crystal & system & theory & remark & enthalpy at 298 K relative to the separated reactants [kJ/mol] \\
\hline
reactant complex of the gas-phase reaction Zr(N(CH3)2)4 + cyclo[OSiH2OSiH2] → Zr(OSiH2OSiH2N(CH3)2)(N(CH3)2)3 & singlet; second reactant: a molecular model of a siloxane ring of two Si; surface modeled: silica & PW6B95-D3(BJ)//ωB97X-D3(BJ) & not checked against measurements & -83.2 \\
product complex of the gas-phase protolysis Ir(EtCp)(chd) + CH3OH → Ir(CH3O)(chd) + EtCpH & singlet; EtCpH: 1-ethylcyclopentadiene, chd: 1,3-cyclohexadiene & PBE0-D3(BJ)//ωB97X-D3(BJ) & not checked against measurements & 81.7 \\
reactant complex of the gas-phase reaction HfCpCl3 + SiH3OH → Hf(OSiH3)CpCl2 + HCl & singlet; second reactant: a molecular model of a lone silanol, in its smallest model; surface modeled: silica & PBE0-D3(BJ)//ωB97X-D3(BJ) & not checked against measurements & -42.1 \\
intermediate in the gas-phase ligand-exchange reaction Nb(CH$_3$)$_3$Cl$_2$ + BH$_3$ → NbH(CH$_3$)$_3$Cl + BH$_2$Cl & singlet, with both the old and the new bonds & PW6B95-D3(BJ)//ωB97X-D3(BJ) & not checked against measurements & -96.5 \\
product complex for SiCl$_3$(CH$_2$CH$_2$CH$_3$) + Si(NH$_2$)(OSiH$_3$)$_3$ → SiCl$_2$(NH$_2$)(CH$_2$CH$_2$CH$_3$) + SiCl(OSiH$_3$)$_3$ in the gas phase & singlet; second reactant: a molecular model of an amino group on oxide; surface modeled: silicon oxynitride & r2SCAN-D4//ωB97X-D3(BJ) & not checked against measurements & -27.2 \\
reactant-side complex on the gas-phase abstraction pathway from GaF$_3$ + H to GaF$_2$ + HF & doublet & PW6B95-D3(BJ)//ωB97X-D3(BJ) & not checked against measurements & -9.5 \\
the product complex of the gas-phase protolysis RuOF4 + N2H4 → RuO(NH2NH)F3 + HF & singlet & ωB97M-V//ωB97X-D3(BJ) & not checked against measurements; spin-contaminated & -186.9 \\
reactant complex of the gas-phase protolysis MoH2Cp2 + CH3OH → MoH(CH3O)Cp2 + H2 & singlet & PBE0-D3(BJ)//ωB97X-D3(BJ) & not checked against measurements & -29.8 \\
product complex of the gas-phase protolysis RhCp(CO)2 + N2H4 → Rh(NH2NH)(CO)2 + CpH & singlet & PW6B95-D3(BJ)//ωB97X-D3(BJ) & not checked against measurements & 68.0 \\
post-reactive complex for SnCl$_4$ + AlH$_3$ → SnHCl$_3$ + AlH$_2$Cl (ligand exchange, gas phase) & singlet & r2SCAN-D4//ωB97X-D3(BJ) & not checked against measurements & -145.0 \\
reactant complex for HfCl$_4$ + SiF(OH)(OSiH$_3$)$_2$ → Hf(OSiF(OSiH$_3$)$_2$)Cl$_3$ + HCl in the gas phase & singlet; second reactant: a molecular model of a silanol beside a fluoride; surface modeled: silica & ωB97M-V//ωB97X-D3(BJ) & not checked against measurements & -75.5 \\
reactant-side complex on the gas-phase abstraction pathway from ScBr$_3$ + H to ScBr$_2$ + HBr & doublet & r2SCAN-D4//ωB97X-D3(BJ) & not checked against measurements & -47.0 \\
reactant-side complex (gas-phase protolysis, NiCl$_2$ + CH$_3$OH → Ni(CH$_3$O)Cl + HCl) & triplet & PBE0-D3(BJ)//ωB97X-D3(BJ) & not checked against measurements & -90.4 \\
reactant complex of the gas-phase reaction HfCpCl3 + SiH(NH2)3 → HfHCpCl2 + SiCl(NH2)3 & singlet; second reactant: a molecular model of a hydride on nitride; surface modeled: silicon nitride & PW6B95-D3(BJ)//ωB97X-D3(BJ) & not checked against measurements & -76.0 \\
gas-phase MoO$_2$Cl$_2$···AlH$_3$ adduct formed prior to ligand exchange to MoH(O)$_2$Cl and AlH$_2$Cl & singlet & r2SCAN-D4//ωB97X-D3(BJ) & not checked against measurements & -119.6 \\
encounter complex of RhCl(CO)$_2$ and CH$_4$ en route to the oxidative-addition product RhH(CH$_3$)Cl(CO)$_2$ in the gas phase & singlet & ωB97M-V//ωB97X-D3(BJ) & not checked against measurements & -41.1 \\